1. Zn₃BeN₂O [P4/mmm]: r2SCAN mean density of states in a window of roughly ±0.2 eV centred on E_F 0.042 states/eV per atom